When a tetragonal Cs2TeCl4Br2(100) slab (I4/mmm, tetragonal) (7.5 Å film) is calculated with LDA (remark: doubtful: it includes the strain energy of another functional's geometry), the surface energy is 0.15 J/m2.

When an orthorhombic Ag2PdO2(010) slab (Immm, orthorhombic) (6.7 Å film) is calculated with r2SCAN, the surface energy is 0.95 J/m2.

When the (101) surface of AuAgIn4 (P4/mmm) (15.1 Å film) is calculated with PET-MAD-S 1.6 (machine-learned potential), the surface energy is 0.62 J/m2.

When a monoclinic ordered Hg0.5Zn0.5S(010) slab (Cm, monoclinic) (5.9 Å film) is calculated with PBEsol, the surface energy is 0.39 J/m2.